Calculated properties

Q: What does optB88-vdW give for the Cu_Rh defect in La2RhZn3 (Pmm2, no. 25) (1 in 4)?
A: The density of states within about 0.4 eV of the Fermi level is 0.764 states/eV per atom.

Q: What does LDA give for Pd5Se(010) (C2/m, no. 12) (10.8 Å film)?
A: The work function is 5.31 eV.

Q: What does r²SCAN+rVV10 give for the As_O defect (1-fold site) in alpha-vanadium(V) oxide (Pmmn, no. 59) (1 in 20)?
A: The net spin moment of the cell is 5 μB and the largest spin moment on one atom is 0.964 μB.

Task: estimate the SOGGA11 result for Ba4Zn6TlGaSn8 (I-42m, no. 121).
Answer: formation energy -0.53 eV per atom

Q: What does HSE12s give for the Mg_Hf defect in monoclinic hafnia (P21/c, no. 14) (12.5% Mg)?
A: The calculated widest gap near the Fermi level is 3.278 eV, the calculated gap between filled and empty levels is 2.427 eV, the net spin moment of the cell is 2 μB and the largest spin moment on one atom is 0.856 μB.
When undoped HfO2 (monoclinic, P21/c) is measured, the band gap is 5.7 eV.

Q: What does HISS give for the Ni_Co defect in TaCo3 (P63/mmc, no. 194) (1 in 18) (remark: doubtful: the cells may be in different spin or electronic states, so their differences needn't come from the stated change)?
A: The density of states within about 0.4 eV of the Fermi level is 0.351 states/eV per atom.

Q: What does HSEsol give for MgY3Pd2CuAl2(110) (Amm2, no. 38) (3.8 Å film)?
A: The density of states within about 0.2 eV of the Fermi level is 0.464 states/eV per atom.

Task: estimate the HSEsol result for In2AlNP2(100) (Imm2, no. 44) (9.4 Å film).
Answer: calculated smallest direct gap 1.436 eV

Task: estimate the PBEsol result for P substituting for B (9-fold site) in Ta3B4 (Immm) (1 in 20).
Answer: density of states within about 0.4 eV of the Fermi level 0.293 states/eV per atom

Task: estimate the PBEsol result for FeCo4Pt5 (Pmmm, no. 47).
Answer: density of states within about 0.4 eV of the Fermi level 1.109 states/eV per atom, spin polarisation near the Fermi level -52.28 % and largest spin moment on one atom 2.952 μB

Q: What does LDA give for TiW2 (Fd-3m)?
A: The density of states within about 0.4 eV of the Fermi level is 0.551 states/eV per atom.

Q: What does PBEsol give for Ca2PtP (Amm2, no. 38)?
A: The formation energy is -0.99 eV per atom.

Q: What does BEEF-vdW give for the Fe_Rh defect in RhCo2Ni3Al6 (P4mm, no. 99) (1 in 4) (remark: doubtful)?
A: The net spin moment of the cell is 1.608 μB.

Q: What does GAM give for the As_Rh defect in CrRh3 (Pm-3m, no. 221) (1 in 24) (remark: doubtful)?
A: The density of states within about 0.4 eV of the Fermi level is 1.044 states/eV per atom, the spin polarisation near the Fermi level is 32.13 % and the largest spin moment on one atom is 2.558 μB.

Task: estimate the AM05 result for Ni substituting for Pd in Ca3PdAg2 (P4/mmm) (1 in 4).
Answer: density of states within about 0.4 eV of the Fermi level 0.584 states/eV per atom

Task: estimate the HSE06 result for Cr substituting for Al in V2AlC MAX phase (P63/mmc) (12.5% Cr).
Answer: density of states within about 0.4 eV of the Fermi level 0.385 states/eV per atom, spin polarisation near the Fermi level -10.86 %, net spin moment of the cell 0.277 μB and largest spin moment on one atom 3.703 μB